Nb3Se12I [P4/mnc] / DFT (PBEsol) / elastic tensor component C$_{44}$: 0.55 GPa / Hill-averaged Poisson ratio: 0.353
Ba$_2$O$_9$V$_5$ [P4/mmm, No. 123], sulfur dopant on an oxygen site (S$_{O}$) (site 4 of 4), 1/18 substitution / AM05 / DOS within ~0.4 eV of E$_F$: 0.425 states/eV per atom
LaTaO4 [Cmc21], Cd substituting for Ta, 1 in 4 / DD-r2SCANH / calculated energy separation between the highest filled and lowest empty states: 2.593 eV / net spin magnetisation per cell: 3 μ_B / maximum spin magnetic moment on a single atom: 0.857 μ_B
rock-salt tin arsenide [Fm$\bar{3}$m, No. 225], (110) surface plane, slab thickness = 8.1 Å / DFT-LDA (remark: doubtful) / DOS within ~0.2 eV of E$_F$: 0.587 states/eV per atom
Fe$_2$O$_4$Y [P2/m, No. 10], gallium dopant on an iron site (Ga$_{Fe}$), 1/8 substitution / HISS / net spin magnetisation per cell: 5 μ_B
β-polonium, (10$\bar{1}$0) surface plane, slab thickness = 5.5 Å / HSE06 hybrid DFT (remark: doubtful: it includes the strain energy of another functional's geometry) / surface energy per unit area: 0.31 J m-2
CdO$_6$TeTi [P312, No. 149] / MACE-MPA-0+D3(BJ) (machine-learned potential) / elastic tensor component C$_{44}$: 45.44 GPa / Hill-averaged Poisson ratio: 0.311 / longitudinal sound velocity v$_l$ (polycrystalline): 5.960 km/s / polycrystalline transverse sound velocity: 3.123 km/s / Debye temperature Θ$_D$ from the average sound velocity: 449.7 K
Mg$_3$Y$_2$ [P4/mmm, No. 123] / PET-MAD-S 1.6 (machine-learned potential) / lowest ω$_{opt}$(Γ) (< 0 if imaginary): 54.11 1/cm
LaIrSn [P31m], In substituting for Sn, 1 in 9 / r2SCAN meta-GGA / ΔE$_{sub}$: 0.35 eV
diplatinum silicide (Pt$_2$Si) [I4/mmm, No. 139] / HSEsol / DOS within ~0.4 eV of E$_F$: 0.208 states/eV per atom
Al$_4$Au$_3$La$_2$Pt [P$\bar{4}$m2, No. 115], neutral gold-on-lanthanum antisite (Au$_{La}$), periodic cell with 30 atoms / HISS / DOS within ~0.4 eV of E$_F$: 0.388 states/eV per atom
Ba$_6$Mg$_7$ [R$\bar{3}$m, No. 166], neutral vacancy on the barium sublattice (V$_{Ba}$) (14-fold site), periodic cell with 26 atoms / N12 / DOS within ~0.4 eV of E$_F$: 1.018 states/eV per atom